Crystal, Symmetry, Case, Functional, Workfunction [eV]
Y4CTe2, C2/m, "(001) surface, 14.6 Å film", HSE06, 2.7